Computed values

PuSb [P4/mmm] was studied in r²SCAN, where its crystal density equals 10.98 g/cm³, its E$_{compound}$ − E$_{competing}$ phases equals 91 meV atom⁻¹, its cohesive energy equals 3.83 eV/atom and its DOS at E$_{F}$ equals 1.14 per eV per atom. In experiments on PuSb (fcc, Fm-3m), the density is 9.86 g/cm³.
Lu$_{2}$MnS$_{4}$ thiospinel was studied in r²SCAN, where its crystal density equals 5.47 g/cm³, its E$_{compound}$ − E$_{competing}$ phases equals -5 meV atom⁻¹ and its cohesive energy equals 5.37 eV/atom. In experiments on it, the density is 5.44 g/cm³ (spinel).
Ba$_{3}$OTe$_{2}$ [P4/nmm] was studied in r²SCAN, where its crystal density equals 5.19 g/cm³, its E$_{compound}$ − E$_{competing}$ phases equals 8 meV atom⁻¹ and its cohesive energy equals 4.61 eV/atom.
Within r²SCAN+U, ZnMnSi$_{2}$O$_{6}$ [P2$_{1}$/c] is found to have a crystal density of 4.13 g/cm³ and an E$_{compound}$ − E$_{competing}$ phases of 20 meV atom⁻¹.
Y$_{3}$WO$_{7}$ [C222$_{1}$] was studied in r²SCAN, where its crystal density equals 6.51 g/cm³, its E$_{compound}$ − E$_{competing}$ phases equals 52 meV atom⁻¹ and its cohesive energy equals 7.05 eV/atom.
Within r²SCAN, Hf$_{2}$TiO$_{6}$ [P4$_{2}$/mnm] is found to have a crystal density of 7.83 g/cm³, an E$_{compound}$ − E$_{competing}$ phases of 53 meV atom⁻¹ and a cohesive energy of 7.44 eV/atom.
AgPS$_{3}$ [C2/m] was studied in r²SCAN, where its crystal density equals 3.51 g/cm³, its E$_{compound}$ − E$_{competing}$ phases equals 6 meV atom⁻¹ and its cohesive energy equals 3.26 eV/atom.
Within r²SCAN, NbWMo [Fmm2] is found to have a crystal density of 12.58 g/cm³, an E$_{compound}$ − E$_{competing}$ phases of 47 meV atom⁻¹, a cohesive energy of 6.73 eV/atom and a DOS at E$_{F}$ of 0.48 per eV per atom.
ZrCu$_{4}$Si$_{2}$ [P4$_{2}$/mnm] was studied in revTPSS, where its crystal density equals 7.21 g/cm³ and its DOS at E$_{F}$ equals 0.35 per eV per atom.
BaCu3As2 [C2/m] was studied in r²SCAN, where its crystal density equals 6.82 g/cm³, its E$_{compound}$ − E$_{competing}$ phases equals 6 meV atom⁻¹, its cohesive energy equals 3.76 eV/atom and its DOS at E$_{F}$ equals 0.33 per eV per atom.
La$_{7}$Se$_{8}$ [Fm$\bar{3}$m] was studied in r²SCAN+rVV10, where its crystal density equals 5.95 g/cm³, its E$_{compound}$ − E$_{competing}$ phases equals 25 meV atom⁻¹, its cohesive energy equals 5.68 eV/atom and its DOS at E$_{F}$ equals 0.45 per eV per atom.
LiRuIn$_{2}$ [Fm$\bar{3}$m] was studied in r²SCAN+rVV10, where its crystal density equals 8.39 g/cm³, its E$_{compound}$ − E$_{competing}$ phases equals 50 meV atom⁻¹, its cohesive energy equals 3.60 eV/atom and its DOS at E$_{F}$ equals 0.48 per eV per atom.